First-principles data

[DFT (PBE)] GaAlNSb in Pm: mean distance from the N site to its 4 nearest neighbours = 2.006 Å
[DFT (PBEsol)] InAl3As2N2 in C2: mean distance from the N site to its 4 nearest neighbours = 2.004 Å